Computed values

We ran r2SCAN+rVV10 on the (331) facet of cubic Er2CuAl (#225) and found that its γ_surf is 1.43 J/m².